Q: What does r2SCAN meta-GGA give for Sr3VN3 in Cmcm, #63 (300 K)?
A: The cubic forces at classical thermal displacements percent of harmonic is 16, the four phonon percent of heat carrying phonons scattering is 13 and the tunnelling percent of conductivity is 6.

Task: estimate the r2SCAN meta-GGA result for GaSiO3 in P-31m, #162 (600 K).
Answer: lattice thermal conductivity (a) 20 W/(m K), lattice thermal conductivity (b) 20 W/(m K) and lattice thermal conductivity (c) 12 W/(m K)